First-principles data

Task: estimate the DFT-PBEsol result for Al2 Ru1 [I4/mmm, tetragonal].
Answer: lowest optical phonon at the zone centre (negative if imaginary) 251.5 cm⁻¹